Computed values

hexagonal Ru(0001)/monoclinic Y<sub>2</sub>SiO<sub>5</sub>(11-1) junction by r2SCAN+rVV10 -> minimum distance across the interface d<sub>min</sub> 2.03 Å, interface dipole potential 2.06 eV
Fd-3m YNi2(111) on R-3m PdCoO2(0001) by r2SCAN+rVV10 -> ideal work of separation 5.14 J/m^2, minimum distance across the interface d<sub>min</sub> 2.18 Å, Φ(film) − Φ(substrate) -4.12 eV
cubic TbHg(100)/hexagonal Ru(10-11) junction, lattice match 2 by r2SCAN+rVV10 -> ideal work of separation 4.19 J/m^2, minimum distance across the interface d<sub>min</sub> 2.62 Å, Φ(film) − Φ(substrate) -1.71 eV
single-layer WSSe (S side down) on an In(001) electrode by r2SCAN+rVV10 -> work per unit area to rigidly separate the interface 0.390 J/m^2, vertical separation d<sub>z</sub> at the interface 3.20 Å, work function Φ of the contact 4.07 eV, vacuum level shift on adding the 2D layer -0.341 eV